Calculations on AgBaLaS3 (space group Cmcm) with PBEsol yield an E_f of -1.73 eV atom⁻¹.
With rev-vdW-DF2, we obtain for Hf2S5Te3Zr2 (space group Pm) (uniaxially strained by -3.6% along [001]) a density of states within about 0.4 eV of the Fermi energy of 0.201 states/eV per atom, an E_strained − E_unstrained of 11.16 meV/atom and a stress along the uniaxial loading direction (positive for tension) of -3.784 GPa.